Within PET-OMat-S (machine-learned potential), a neutral iron vacancy (V_Fe) in hexagonal Fe3Al2Si (space group P63/mmc) (pure-element reservoirs, 36-atom supercell) is found to have a formation energy of 1.32 eV.
Within LDA+U, a rhombohedral KUF6(11-20) slab (space group R-3) (t_film = 3.8 Å) (remark: doubtful: it includes the strain energy of another functional's geometry) is found to have a surface energy of 0.12 J/m2.
Within r2SCAN, a neutral oxygen vacancy (V_O) (2-fold site) in tetragonal La2Zr2O5Te2 (space group I4/mmm) (33 atoms per supercell) is found to have a mean outward shift of the defect site's first shell of neighbours of -0.129 Å and a largest shift of a host atom of 0.129 Å.
Within r2SCAN, a tetragonal MoRh(110) slab (space group P4/mmm) (t_film = 11.5 Å) is found to have a surface energy of 3.04 J/m2.
Within PET-OMat-S (machine-learned potential), a neutral nickel vacancy (V_Ni) in tetragonal Pd4NiAlP (space group P4/mmm) (pure-element reservoirs, 28-atom supercell) is found to have a formation energy of 0.54 eV.
A hafnium-for-niobium substitution (Hf_Nb) (next to 8 Mn and 6 Nb) in tetragonal Nb3Mn2Ru (space group P4/mmm) (1 in every 12 substituted) was studied in PBEsol, where its substitution energy equals -0.48 eV.
a tetragonal VWSn(110) slab (space group I4/mmm) (t_film = 6.7 Å) was studied in HISS, where its density of states within about 0.2 eV of the Fermi level equals 0.347 states/eV per atom, its spin polarisation near the Fermi level equals -10.89 % and its largest spin moment on one atom equals 2.252 μB.
A silver-for-ruthenium substitution (Ag_Ru) in hexagonal La2RuCo3 (space group P63/mmc) (1 in every 6 substituted) was studied in r²SCAN+SOC, where its density of states within about 0.4 eV of the Fermi level equals 1.269 states/eV per atom.
Within PBEsol+SOC, a selenium-for-phosphorus substitution (Se_P) (site 1 of 3) in trigonal Al2B6N5P3 (space group P3m1) (16.7% Se substitution) is found to have a net spin moment of the cell of 0.982 μB, a largest spin moment on one atom of 0.332 μB and a largest orbital moment on one atom, in size of 0.001 μB.
a monoclinic Fe2Pt2Ni3(100) slab (space group C2/m) (t_film = 12.2 Å) was studied in BEEF-vdW, where its work function equals 4.78 eV.
an orthorhombic BaPd4B(001) slab (space group Pnma) (t_film = 17.9 Å) was studied in LDA, where its computed band gap equals 0.00 eV.
trigonal Ba2SrFe2SnO9 (space group P-3m1) was studied in r2SCAN, where its transverse speed of sound in a polycrystal equals 3.825 km/s and its elastic Debye temperature equals 544.2 K.
Within OFR2, monoclinic Ca2VMnO7 (space group Cm) is found to have a largest spin moment on one atom of 1.513 μB.
Within r²SCAN+SOC, a niobium-for-tantalum substitution (Nb_Ta) (site 4 of 5) in orthorhombic Ta7Mo (space group Pmmm) (1 in every 28 substituted) (remark: doubtful: it includes the strain energy of another functional's geometry) is found to have a substitution energy of 0.03 eV.
Within HSE06, a neutral As vacancy (site 3 of 3) in Al7As5Sb2 (space group Cm) (28-atom cell, from the pure elements) (remark: doubtful: it includes the strain energy of another functional's geometry) is found to have a formation energy of 4.20 eV.
Within HSE06, Si substituting for Sb in Ca3NSb (space group P63/mmc) (1 in 6) is found to have a computed widest gap near the Fermi level of 0.948 eV and a computed gap between filled and empty levels of 0.000 eV.
Within optB88-vdW, a phosphorus-for-oxygen substitution (P_O) (4-fold site) in rhombohedral Li2HfTeO6 (space group R3) (1 in every 24 substituted) is found to have a net spin moment of the cell of 1 μB and a largest spin moment on one atom of 0.348 μB.
Within LDA, a neutral Cu vacancy in CuZn2GaSe4 (space group R3m) (32-atom cell) is found to have a density of states within about 0.4 eV of the Fermi level of 0.197 states/eV per atom.
Within HSE06, monoclinic Sc8Ir2Cu3AuIn2 (space group Pm) is found to have a formation energy of -0.67 eV/atom.
A neutral gold vacancy (V_Au) (site 2 of 2) in hexagonal PdAu6Sn (space group P-6m2) (pure-element reservoirs, 24-atom supercell) was studied in PBEsol, where its formation energy equals 0.55 eV.
A barium-for-lanthanum substitution (Ba_La) (12-fold site) in tetragonal La5Cu2Bi (space group I4/mcm) (1 in every 20 substituted) was studied in HSE06, where its substitution energy equals 0.45 eV.
Within r2SCAN, tetragonal LaCu2O4 (space group I41/a) is found to have a density of states within about 0.4 eV of the Fermi level of 0.221 states/eV per atom, a spin polarisation near the Fermi level of 77.41 % and a largest spin moment on one atom of 0.322 μB.
Within PET-OMAD-S (machine-learned potential), tetragonal YRh2Ga2 (space group P4/nmm) is found to have an elastic constant C44 of 20.39 GPa, a Poisson's ratio (Hill average) of 0.408, a longitudinal speed of sound in a polycrystal of 4.488 km/s, a transverse speed of sound in a polycrystal of 1.766 km/s and an elastic Debye temperature of 230.0 K.
Within SCAN, monoclinic ZnGa2Se3Te (space group C2) is found to have a hole mass (harmonic mean over directions) of 0.318 m_e.